DFT results

Calculations on the PtGeS(100) surface (space group Pca2_1) (8.8 Å thin film) with N12-SX yield an E_vac − E_VBM of 4.90 eV.
Calculations on an atomically thin sheet of RhBr3 (space group C2/m) (4L) with HSE06+D3 yield an E_vac − E_VBM of 7.05 eV.
Calculations on a sheet of RhGaSe3 with SCAN yield an E_vac − E_VBM of 5.84 eV.
Calculations on the (100) surface of InGa4P4Sb (space group Imm2) (4.0 Å film) with WC yield an E_vac − E_VBM of 5.37 eV.
With DFT (LDA), we obtain for a sheet of Bi2Te3 (space group R3m) (2 layers) (remark: doubtful) an E_vac − E_VBM of 5.17 eV. Measurements on Bi2Te3 (R-3m) find an ionisation energy of 5.3 eV (photoemission threshold).
With DFT-HSE06, we obtain for the SnCrO4(100) surface (space group I-4m2) (3.8 Å thin film) an E_vac − E_VBM of 7.78 eV.
Calculations on the RuMg2H6(111) surface (space group Fm-3m) (15.2 Å thin film) with DFT-PBEsol yield an E_vac − E_VBM of 5.34 eV.
With DFT-PBEsol, we obtain for the chalcopyrite GaAs0.5Sb0.5(110) surface (8.4 Å thin film) an E_vac − E_VBM of 4.77 eV.
With MGGAC, we obtain for a (110)-oriented film of MgCaSrP2 (approximately 8 Å thick, indexed in the ordered unit cell, with Cd on the outermost Ca sites) an E_vac − E_VBM of 4.13 eV.
With DFT (LDA), we obtain for a sheet of Ga2TeSe (space group C2/m) (1 layer) an E_vac − E_VBM of 5.71 eV.
With DFT-PBEsol, we obtain for the In2CuSe3Cl(010) surface (space group Cm) (4.1 Å thin film) an E_vac − E_VBM of 5.40 eV.
With GAM, we obtain for the ordered InAs0.2Sb0.8(100) surface (space group I-4) (5.1 Å thin film) an E_vac − E_VBM of 4.30 eV.
Calculations on the LaRbSe2(11-20) surface (space group R-3m) (13.2 Å thin film) with DFT-HSE06 yield an E_vac − E_VBM of 4.80 eV.
Calculations on the CsTeSe3(001) surface (space group P2_1/c) (13.1 Å thin film) with DFT-HSE06 yield an E_vac − E_VBM of 4.17 eV.
Calculations on the PbCs2BrI3(010) surface (space group Immm) (9.3 Å thin film) with DFT-HSE06 yield an E_vac − E_VBM of 5.86 eV.
Calculations on the (110) surface of TlCuZrSe3 (space group Cmcm) (3.7 Å film) with DFT-HSE06 yield an E_vac − E_VBM of 4.86 eV.
With DFT-r2SCAN, we obtain for the VRbBr3(10-10) surface (space group P6_3/mmc) (12.7 Å thin film) an E_vac − E_VBM of 3.53 eV.
Calculations on the AuMgP(11-20) surface (space group P3m1) (8.2 Å thin film) with DFT-r2SCAN yield an E_vac − E_VBM of 4.39 eV.
With DFT-r2SCAN, we obtain for the Zn2CaSb2(10-11) surface (space group P-3m1) (6.8 Å thin film) an E_vac − E_VBM of 4.30 eV.
With N12, we obtain for the MoTa2Si2(100) surface (space group P4/mbm) (6.5 Å thin film) an E_vac − E_VBM of 4.25 eV.
Calculations on the (100) surface of Al3BP3As (space group Pmm2) (9.2 Å film) with DFT-HSE06 yield an E_vac − E_VBM of 5.60 eV.
With DFT-HSE06, we obtain for the ZnMg2N2(110) surface (space group I4/mmm) (8.8 Å thin film) an E_vac − E_VBM of 4.87 eV.
With DFT-HSE06, we obtain for the ScYCTe(11-20) surface (space group P6_3mc) (7.3 Å thin film) (remark: doubtful: this k-mesh is coarse for a metal) an E_vac − E_VBM of 5.15 eV.
Calculations on the AlCuSe2(101) surface (space group P4_2/m) (12.5 Å thin film) with PBEsol+D3(BJ) yield an E_vac − E_VBM of 5.74 eV.